Simulation summary

gas-phase ion-pair formation e⁻ + RuMeCl3 → RuCl3⁻ + CH3⁺ + e⁻; CCSD(T)//ωB97X-D3(BJ) (remark: not checked against measurements; a large triples correction; a ground state's spin is unsure); 0 K thermochemical threshold energy 8.05 eV
the Cu vacancy on Al-terminated D513 Cu2Al3(0001), top atoms shifted to the lowest form found in the cut's own cell; r2SCAN meta-GGA (remark: not checked against measurements; its lowest form is Al vacancy plus Al on Cu's site; a lower path may exist; this form of the face wouldn't be stable in equilibrium); abs(ν$_{imag}$) at the saddle point 1.4 THz
non-crystalline InGaZnO$_{4}$, O atom (bonded to 1 In, 1 Ga and 1 Zn; 2.60 Å from the defect) at interstitial H (charge -1; as H on metal; nearest metals Zn at 1.7 Å, Ga at 1.7 Å, Ga at 3.1 Å, In at 3.4 Å and In at 3.4 Å); r2SCAN meta-GGA (remark: such values missed their lab check; a learned potential made the glass; usually not the lowest form at this charge; includes a lasting rearrangement of the glass); nuclear quadrupole coupling constant C_Q of ¹⁷O 4.82 MHz; asymmetry parameter η of the electric field gradient tensor 0.49
low-cristobalite SiO$_{2}$ (101) facet terminated by single silanols at 4.9/nm², C atom (in C2H6GaO3; bonded to 2 H, O and Ga) of the adsorbed product of the step O-GaMe2* + O3 → O-GaMe(CH2-OOOH)* (earlier: GaMe3 binds at O-H and loses Me as CH4), adsorption density 0.61 nm⁻²; HSE06 ΔSCF on r2SCAN+rVV10 geometries (remark: not checked against measurements; the product may have lower forms); C 1s binding energy shift with respect to C bound to 3 H and one Ga in gaseous trimethylgallium 1.22 eV
wurtzite AlN with Sc on 41.7% of the cation sites, (0001) film at 0% biaxial strain, one quasi-random Al28Sc20N48 cell, uniform polarization reversal through the layered hexagonal structure; r2SCAN+rVV10; P$_{sp}$ (half the switching charge along c) 102.4 μC/cm2; mean anion–cation relative displacement 0.988 angstrom; path-averaged dynamical charge of the anion -3.05 e
glassy Si$_{4}$O$_{5}$N$_{2}$, one HCl molecule, site of lowest insertion energy in one supercell, nearest atom of the unperturbed glass 2.72 Å from its center, tightest contact H–O 2.23 Å; rev-vdW-DF2 on r2SCAN+rVV10 geometries (remark: not checked against measurements; a learned potential made the glass; for the intact gas, which may also react with the glass); incorporation energy relative to the isolated gas species (negative if bound) -0.11 eV
calcium- and titanium-codoped wurtzite AlN, with 16.7% and 16.7% of cation sites occupied, respectively, (0001) film, equibiaxial strain +2%, one SQS realization, cell contents Al$_{32}$Ca$_{8}$Ti$_{8}$N$_{48}$; r2SCAN meta-GGA (remark: not checked against measurements); static relative permittivity ε$_{r}$ normal to c at constant strain 10.64; κ$_{33}$ (static, fixed strain) 13.20
BH$_{2}$Br on the (110) surface of molybdenum; RPBE//rev-vdW-DF2 (remark: the same calculation in rev-vdW-DF2 missed its lab check; some starts fell apart, so it may be short-lived); adsorption energy E$_{ads}$ (negative = bound) -2.16 eV; formation energy taking BH$_{3}$(g), HBr(g) and H$_{2}$(g) as reference states -2.95 eV
bare (111)-oriented silver surface, ordered monolayer of the carboxylic acid C13H26O2 (R-COOH → RCOO* + ½ H2, R = dodecyl), 2-molecule cell, 5.56 molecules/nm²; rev-vdW-DF2 (remark: this kind of calculation missed its lab check; such tilts were far too large); mean θ$_{tilt}$ (tail axis to surface normal) 25 degrees
pseudomorphic Al0.25Ga0.75N on GaN(0001), Ga atom (bonded to 4 N at 1.93 to 1.95 Å; 2.4 Å from the defect's centre; 6.1 Å into the GaN from the interface at the Ga face (0001) of GaN) at interstitial H (charge +1; 5.4 Å into the GaN from the interface at the N face (000-1) of GaN) in a stack; HSE06 ΔSCF (remark: atoms' shifts narrowly missed their lab check; one small model of the interface; the alloy is an ordered stand-in); Ga 2p binding energy shift referenced to the average in the interior of defect-free GaN 0.42 eV
one N atom replacing one O atom in amorphous In-Ga-Zn oxide (In:Ga:Zn atomic ratio 1:1:4), charge -1, as a nitride ion, with N bonded to Ga at 1.90 Å, Ga at 1.95 Å, Zn at 2.01 Å, Ga at 2.05 Å; r2SCAN meta-GGA (remark: a learned potential made the glass); largest harmonic vibrational wavenumber with only the defect atoms free to move 649 cm⁻¹; Bader charge on that N atom -1.60 e
polar Pca2₁ phase of ZrO$_{2}$ with 12.5 cat.% Al and 12.5 cat.% Ta, fully relaxed, single Zr$_{24}$Al$_{4}$Ta$_{4}$O$_{64}$ SQS; r2SCAN+rVV10; mean static dielectric constant at fixed strain 26.6; clamped static relative permittivity along a (long axis) 19.6; b-axis static k value at fixed strain 29.2; static relative permittivity ε$_{r}$ along the polar c-axis at constant strain 31.0